First-principles data

| Compound | Case | Method | Remark | Result |
|---|---|---|---|---|
| β-Si3N4 (0001) facet functionalized with NH2 at 6.0/nm² and NH at 6.0/nm² | Ti atom (bonded to 4 Br, and to N of the surface) of intact adsorbed TiBr4, adsorbate coverage of 0.67 per nm² | HSE06 ΔSCF on r2SCAN+rVV10 geometries | its lab check passed, but had no case like this; its calibration, in a metal, may not carry over; less sure, as electrons probably drifted into a level that the hole pulls down; less sure for a transition metal in a compound | core-level Ti 2p3/2 binding energy (from the vacuum level of the adsorbate-free surface, calibrated to one measured line) 461.40 eV |
| amorphous InGaZnO4 cooled from the melt at 270 K/ps | Ga atom (bonded to 5 O at 1.89 to 1.99 Å), non-defective cell, melt-quench realization 6 | r2SCAN with semicore states | such values missed their lab check; a learned potential made the glass; the sign means little, as η is near 1 | quadrupole coupling C_Q of ⁷¹Ga 12.6 MHz |
| periclase (magnesium monoxide) | F interstitial defect | DFT-HSE06 | the guest may have taken a host atom's site | distance from the F atom to its nearest neighbour, Mg (charge +1) 2.10 Å |
| isolated Sb⁰–Sb⁰ atom pair | lowest electronic state found, classical scattering, repulsive part of the potential, vs. center-of-mass energy | scalar-relativistic PBE0 | not checked against measurements | momentum-transfer cross section (at 100 eV) 5.66 Å²; momentum-transfer cross section (at 300 eV) 3.68 Å²; momentum-transfer cross section (at 1000 eV) 2.10 Å²; momentum-transfer cross section (at 3000 eV) 1.13 Å² |
| Si0.5Ge0.5(100)-(2×1), with one H on each dimer atom | etch step (*Ge)(*Si)SiF2 + HF(g) → (*Si)SiF3 + *GeH (HF breaking the Si-Ge back bond; once the site has reacted with 1 HF), at a site where one Si atom starts bonded to F at 1.60, F at 1.60, Si at 2.35, Ge at 2.38 Å, 1.22 nm² cell | r2SCAN+rVV10 | this method missed its lab check on barriers; one random arrangement of the alloy | activation barrier (from the adsorbed state) 1.32 eV; transition-state energy (relative to the separated reactants) 1.12 eV; reverse barrier 2.24 eV; overall barrier (largest rise from any state to a later one) 1.32 eV |
| gas-phase dissociation InBr3(py) → InBr2(py) + Br | py: pyridine | B2GP-PLYP-D3(BJ)//ωB97X-D3(BJ) | not checked against measurements | bond dissociation energy at 0 K 3.50 eV |
| 4H-carborundum | Si self-interstitial, net magnetization 1 μB (q = +1), 0 μB (q = 0) | DD-r2SCAN | a lower state was found; one charge is never the lowest (negative U); such values missed their lab check | emission width at 0 K (electron capture at charge +1) 0.40 eV; emission width at 0 K (hole capture at charge 0) 0.42 eV |
| amorphous SiO2 slab bearing 4.1 OH per square nanometer of surface | band of the symmetric Si-C stretch of CH3 bonded to Si (mixed with the motion of the slab's own bonds; one mode per cell) at the reacting site after the step O-H* + SiMe3(NMe2) → O-SiMe2(NMe2)* + CH4, cell covering 1.5 square nanometres | rev-vdW-DF2 | one small patch, and a learned potential made the glass; the product may have lower forms | mean length of the stretching bonds 1.863 Å |
| elementary step CH3C(CH2)CH3* + O* → CH3C(CH2)CH2* + OH* on Mo(111) | - | rev-vdW-DF2 | - | C-H distance in the transition state (breaking bond) 1.46 Å; H-O distance in the transition state (forming bond) 1.25 Å; magnitude of the transition state's imaginary frequency (rigid slab) 1403 cm-1; net Bader charge on the adsorbate in the transition state -1.70 e; zero-point correction to the forward barrier -0.14 eV |
| reaction Ru(C2H5)Cp(CO)2* → Ru(C2H5)Cp(CO)* + CO* on Ru(0001) precovered with 1.9 (Cp) per nm² | 1.59 nm² of surface per periodic cell | optB88-vdW//rev-vdW-DF2 | the same calculation in rev-vdW-DF2 missed its lab check on clean surfaces' barriers | activation barrier from the adsorbed reactant 0.02 eV; energy of the transition state relative to the gas-phase reactant -2.69 eV; energy of the transition state less that on the clean surface, both relative to the gas -0.09 eV |
| EtSH adsorbed on hydroxylated hexagonal La2O3(0001), with 10.0 OH per nm² | coverage 0.83 × 10¹⁴ cm⁻², molecular state | r2SCAN+rVV10 | not checked against measurements; one of several forms of this termination; the surface is metastable, as it has a lower form; at best metastable, as a reacted form is lower in r2SCAN+rVV10 | adsorption energy (negative if bound) -0.63 eV |
| a free-standing (011) film of 12 cation layers cut from polar orthorhombic (Pca21) HfO2 | polar axis c, bare | LDA on r2SCAN+rVV10 geometries | not checked against measurements; includes the effect of the field from its faces' net charge; it may have no barrier to the lower form; only metastable | excess energy per surface area (mean of both faces, relative to the crystal) 2.247 J/m²; energy relative to the bulk monoclinic (P21/c) phase 482.5 meV per cation |